Computed values

Calculations on neutral V$_{Sn}$ in SnNbS$_4$ (space group P2/m) (24-site supercell, all Δμ = 0 relative to the elemental phases) with PBE+D3(BJ) yield a formation energy E$_f$ of 2.19 eV.

Calculations on neutral V$_{Ti}$ in MoTiN$_2$ (space group P$\bar{3}$m1) (36-site supercell, all Δμ = 0 relative to the elemental phases) with DFT (r2SCAN) yield a formation energy E$_f$ of 3.87 eV.

With DFT-PBE, we obtain for neutral O$_{i}$ in Al$_3$GaN$_4$ (space group R$\bar{3}$m) (32-site supercell, all Δμ = 0 relative to the elemental phases) a formation energy E$_f$ of 1.76 eV.

With DFT-PBEsol, we obtain for neutral H$_{i}$ in HgKAs (space group P6$_3$/mmc) (24-site supercell, all Δμ = 0 relative to the elemental phases) a formation energy E$_f$ of 0.71 eV.

With DFT (LDA), we obtain for neutral V$_{Si}$ (next to 4 C) in Sn$_2$Si$_3$C$_4$Ge (space group P3m1) (40-site supercell, all Δμ = 0 relative to the elemental phases) (remark: doubtful: it includes the strain energy of another functional's geometry) a formation energy E$_f$ of 4.50 eV.

Calculations on neutral V$_{N}$ (site 3 of 8) in SiGe$_5$N$_8$ (space group Pm) (28-site supercell, all Δμ = 0 relative to the elemental phases) with SCAN (remark: doubtful: it includes the strain energy of another functional's geometry) yield a formation energy E$_f$ of 2.67 eV.

With DFT (LDA), we obtain for neutral Cu$_{i}$ in TaMoS$_4$ (space group P$\bar{6}$m2) (24-site supercell, all Δμ = 0 relative to the elemental phases) (remark: doubtful: it includes the strain energy of another functional's geometry) a formation energy E$_f$ of -0.23 eV.

Calculations on neutral V$_{Cu}$ in CuAgS (space group Cmcm) (24-site supercell, all Δμ = 0 relative to the elemental phases) with MACE-MPA-0 (machine-learned potential) yield a formation energy E$_f$ of 0.43 eV.

With DFT-PBEsol, we obtain for a neutral Si vacancy (site 1 of 3) in Ba2SrSi6 (space group P-1) (36-atom cell, from the pure elements) a formation energy E$_f$ of 1.05 eV.

Calculations on neutral Al$_{i}$ in AlIn$_2$N$_3$ (space group Cmc2$_1$) (36-site supercell, all Δμ = 0 relative to the elemental phases) with DFT-PBEsol yield a formation energy E$_f$ of 4.39 eV.

With PET-OMat-S (machine-learned potential), we obtain for neutral W$_{i}$ in WNbS$_4$ (space group P$\bar{6}$m2) (24-site supercell, all Δμ = 0 relative to the elemental phases) (remark: doubtful: it includes the strain energy of another functional's geometry) a formation energy E$_f$ of 0.14 eV.

With DFT-PBE, we obtain for neutral Ga$_{Sb}$ (next to 2 Ga and 2 In) in Ga$_2$InSb$_3$ (space group Cm) (30-site supercell, all Δμ = 0 relative to the elemental phases) (remark: doubtful) a formation energy E$_f$ of 1.05 eV.

With SevenNet-l3i5 (machine-learned potential), we obtain for a neutral In-on-As antisite in In2PAs (space group P-4m2) (32-atom cell, from the pure elements) a formation energy E$_f$ of 1.64 eV.

Calculations on neutral V$_{W}$ (site 1 of 4) in WSSe (space group P3m1) (36-site supercell, all Δμ = 0 relative to the elemental phases) with PET-OMat-S+D3(BJ) (machine-learned potential) yield a formation energy E$_f$ of 4.92 eV.

With DFT-PBEsol, we obtain for neutral Hg$_{Zn}$ (site 2 of 3) in Zn$_3$Hg$_2$S$_5$ (space group Cm) (30-site supercell, all Δμ = 0 relative to the elemental phases) a formation energy E$_f$ of 1.21 eV.

Calculations on a neutral P interstitial in Ca4PBiO (space group I4mm) (35-atom cell, from the pure elements) with MACE-MPA-0+D3(BJ) (machine-learned potential) yield a formation energy E$_f$ of 0.06 eV.

With PBE+D3(BJ)-ATM+SOC, we obtain for neutral C$_{i}$ in YMg (space group P$\bar{6}$m2) (24-site supercell, μ_Mg at the Mg-rich limit) (remark: doubtful: it includes the strain energy of another functional's geometry) a formation energy E$_f$ of -0.65 eV.

Calculations on neutral V$_{W}$ in WTaS$_4$ (space group P$\bar{6}$m2) (24-site supercell, all Δμ = 0 relative to the elemental phases) with MACE-MPA-0 (machine-learned potential) (remark: doubtful: it includes the strain energy of another functional's geometry) yield a formation energy E$_f$ of 4.12 eV.

Calculations on neutral V$_{Hf}$ (4-fold site) in TiHf$_3$O$_8$ (space group I$\bar{4}$2m) (24-site supercell, all Δμ = 0 relative to the elemental phases) with optB88-vdW yield a formation energy E$_f$ of 16.96 eV.

With DFT-PBEsol, we obtain for a neutral O vacancy in KO3Cl phase II (space group R3m) (45-atom cell, from the pure elements) a formation energy E$_f$ of 1.24 eV.

Calculations on neutral V$_{Se}$ (next to 3 Sn) in SnNbSe$_4$ (space group P$\bar{3}$m1) (24-site supercell, all Δμ = 0 relative to the elemental phases) with PET-OMAD-S (machine-learned potential) (remark: doubtful: it includes the strain energy of another functional's geometry) yield a formation energy E$_f$ of 1.25 eV.

Calculations on a neutral Ca vacancy (6-fold site) in Ca3BAsO3 (space group P63/mmc) (48-atom cell, from the pure elements) with vdW-DF (remark: doubtful: it includes the strain energy of another functional's geometry) yield a formation energy E$_f$ of 5.59 eV.

Calculations on neutral As$_{In}$ (site 2 of 2) in GaInAs$_2$ (space group R3m) (32-site supercell, all Δμ = 0 relative to the elemental phases) with PW91 (remark: doubtful: it includes the strain energy of another functional's geometry) yield a formation energy E$_f$ of 1.38 eV.

With DFT-PBEsol, we obtain for neutral V$_{Sb}$ in Al$_3$AsSb$_2$ (space group Cm) (30-site supercell, all Δμ = 0 relative to the elemental phases) a formation energy E$_f$ of 3.21 eV.

With SevenNet-0 (machine-learned potential), we obtain for neutral F$_{i}$ in θ-Al$_2$O$_3$ (space group C2/m) (30-site supercell, μ_Al at the Al-rich limit) a formation energy E$_f$ of 0.43 eV.

Calculations on neutral V$_{Al}$ (next to 3 Ru) in Al$_6$NiRu (space group P$\bar{6}$m2) (32-site supercell, all Δμ = 0 relative to the elemental phases) with SevenNet-l3i5 (machine-learned potential) yield a formation energy E$_f$ of 1.27 eV.

Calculations on neutral Se$_{i}$ in ZrSe$_3$ (space group P2$_1$/m) (32-site supercell, μ_Se at the Se-rich limit) with PBE+D3(BJ) yield a formation energy E$_f$ of 1.57 eV.

With r2SCAN+D3(BJ), we obtain for neutral V$_{C}$ in Zr$_2$CSn MAX phase (32-site supercell, all Δμ = 0 relative to the elemental phases) (remark: doubtful: it includes the strain energy of another functional's geometry) a formation energy E$_f$ of 3.43 eV.

Calculations on a neutral Sn-on-Te antisite (site 1 of 2) in Pb4SnS2Te3 (space group C2/m) (30-atom cell, from the pure elements) with PET-MAD-S 1.6 (machine-learned potential) (remark: doubtful: the cell's symmetry or starting geometry may have kept it from a lower structure) yield a formation energy E$_f$ of 1.94 eV.

With MACE-MPA-0 (machine-learned potential), we obtain for a neutral Sn vacancy (site 3 of 3) in Hf2ZrSn3N8 (space group P1) (28-atom cell, from the pure elements) a formation energy E$_f$ of 5.36 eV.

With PET-OMat-S (machine-learned potential), we obtain for neutral V$_{Sc}$ (site 2 of 2) in Al$_2$Sc$_3$N$_5$ (space group R$\bar{3}$m) (40-site supercell, all Δμ = 0 relative to the elemental phases) a formation energy E$_f$ of 8.88 eV.

With MACE-MPA-0+D3(BJ) (machine-learned potential), we obtain for a neutral O vacancy (3-fold site) in YNbO4 (space group P2/c) (24-atom cell, from the pure elements) a formation energy E$_f$ of 5.58 eV.